{"compound": "vacancy-compensated Gd-doped Pca2₁ ZrO2, Gd on 6.25% of cation sites and vacancies on 1.56% of O sites", "system": "uniform cation-plane-crossing switching path through Pbcm (oxygen crosses), (001) film, ε_biax = -1%, one quasirandom Zr30Gd2O63 cell", "method": "HSE06 on r²SCAN+rVV10 geometries", "remark": "4f levels left out", "computed E_gap (at the transition state) [eV]": 4.6}